formula	method	remark	D(0 K) [eV]
dissociation of HfHF⁻ into HfF and H⁻ in the gas phase	ωB97M-V//ωB97X-D3(BJ)	not checked against measurements	2.54
dissociation of YF3⁻ into YF2 and F⁻ in the gas phase	ωB97M-V//ωB97X-D3(BJ)	not checked against measurements	4.28
gas-phase dissociation GeMe3⁺ → GeMe2⁺ + CH3	ωB97M-V//ωB97X-D3(BJ)	not checked against measurements	3.61
SiHFClBr⁻(g) → SiHClBr⁻(g) + F(g)	ωB97M-V//ωB97X-D3(BJ)	not checked against measurements	4.52
gas-phase dissociation Mo(CO)3(PMe3)⁻ → Mo(CO)3⁻ + PMe3	ωB97M-V//ωB97X-D3(BJ)	not checked against measurements	1.51
gas-phase dissociation SnH2(OH2)⁺ (in loosely held pieces) → SnH(OH2) + H⁺	ωB97M-V//ωB97X-D3(BJ)	not checked against measurements	9.10
the gas-phase dissociation Mo(iPrCp)2H⁻ → Mo(iPrCp)2⁻ + H	ωB97M-V//ωB97X-D3(BJ)	not checked against measurements	2.80
gas-phase dissociation cyclohexanone⁺ → C6H9O⁺ (SMILES O=C1[CH]CCCC1) (rearranged) + H	ωB97M-V//ωB97X-D3(BJ)	not checked against measurements	2.32